Simulation summary

ordered In0.5Ga0.5P0.5As0.5 in P3m1, trigonal (-1% uniaxial strain parallel to [0001]) was studied in GGA-PBE, where its mean transverse strain equals 0.194 %.
WSSe in P-3m1, trigonal (+1.2% uniaxial strain parallel to [1-100]) was studied in PBE+D3(BJ), where its mean transverse strain equals -0.197 %.
Janus SnSSe in P3m1 (+2.4% uniaxial strain along [11-20]) was studied in PBE+D3(BJ), where its mean transverse strain equals -0.774 %.
IrCo2 in P3m1 (+1% uniaxial strain along [1-100]) was studied in GGA-PBE, where its mean transverse strain equals -0.261 %.
Within GGA-PBEsol, ordered Ba0.5Sr0.5ZrO3 in Pmm2, orthorhombic (-1.5% uniaxial strain parallel to [001]) is found to have a mean transverse strain of 0.321 %.
calcium nitride hydride in P-3m1, trigonal (-3% uniaxial strain parallel to [0001]) was studied in GGA-PBEsol, where its mean transverse strain equals 0.078 %.
ZnMnTe2 in R-3m, rhombohedral (+0.8% uniaxial strain parallel to [0001]) was studied in GGA-PBEsol, where its mean transverse strain equals -0.329 %.
Within GGA-PBE, ordered PbSe0.5S0.5 in P4/mmm, tetragonal (+2.4% uniaxial strain parallel to [001]) is found to have a mean transverse strain of -0.260 %.
molybdenum sulfide selenide in P-3m1, trigonal (-1.5% uniaxial strain parallel to [11-20]) was studied in r2SCAN+D3(BJ), where its mean transverse strain equals 0.293 %.
Within r²SCAN, Nb2RuCu in P4/mmm (-1% uniaxial strain along [001]) is found to have a mean transverse strain of 0.415 %.
gallium nitride (-1% uniaxial strain parallel to [0001]) was studied in GGA-PBEsol, where its mean transverse strain equals 0.198 %.
Within PBE+D3(BJ), 2H-SnS2 in P-3m1 (-3.6% uniaxial strain along [1-100]) is found to have a mean transverse strain of 1.030 %.
Within r²SCAN, Fe3Y in R-3m, rhombohedral (+1.5% uniaxial strain parallel to [0001]) is found to have a mean transverse strain of -0.374 %.
Within GGA-PBEsol, Si5C3Ge2 in I-4m2 (+3.6% uniaxial strain along [001]) is found to have a mean transverse strain of -1.263 %.
EuAl2Si2 in P-3m1 (+0.5% uniaxial strain along [0001]) was studied in GGA-PBE, where its mean transverse strain equals -0.099 %.
Within PBE+D3(BJ), t-tellurium (-1.5% uniaxial strain parallel to [1-100]) is found to have a mean transverse strain of 0.437 %.